Calculated properties

Mg4AuZn3 in R-3m by r²SCAN => electronic DOS in a window of about ±0.2 eV centered on the Fermi energy 0.282 states/eV per atom
LaRuSn3 in I4mm, (100) surface, 9.5 Å film by DFT-LDA (remark: doubtful) => electronic DOS in a window of about ±0.2 eV centered on the Fermi energy 0.652 states/eV per atom
Ta2Nb2CN3(11-20) surface in P-3m1, No. 164, d_slab = 4.6 Å by GGA-PBEsol => electronic DOS in a window of about ±0.2 eV centered on the Fermi energy 0.644 states/eV per atom
Co2Pt2NiAl(110) surface in P4mm, No. 99, d_slab = 5.7 Å by r²SCAN (remark: doubtful) => electronic DOS in a window of about ±0.2 eV centered on the Fermi energy 0.746 states/eV per atom, spin polarization near the Fermi level -40.75 %